First-principles data

We ran r2SCAN+rVV10 on the band of the Si-O stretch of OH bonded to Si and Y (one mode per cell) at the reacting site before the step Y-O-H* + HfCl4 → Y-O-HfCl3* + HCl (earlier: YCp3 binds at O-H and loses Cp as CpH, then H2O replaces the grafted group's Cp with OH, releasing CpH (twice)) on hydroxylated (101) face of α-cristobalite SiO<sub>2</sub> with 4.9 OH nm⁻² present as single silanols (1.6 nm² per periodic cell) (remark: one OH had gained or lost an atom beforehand, which the equation doesn't show; noisy force constants) and found that its Cartesian interatomic force constant along the bond is 22.9 eV/Å².
When the band of the O-H stretch of weakly hydrogen-bonded OH bonded to Al (one mode per cell) at the reacting site after the step O-H* + Hf(NMe2)4 → O-Hf(NMe2)3* + HNMe2 on AlN(10-10) with OH and H coadsorbed one per site on all first-layer Al and N atoms respectively (0.9 nm² per periodic cell) is calculated with r2SCAN+rVV10 (remark: noisy force constants; the product may have lower forms), the Cartesian interatomic force constant along the bond is 49.6 eV/Å².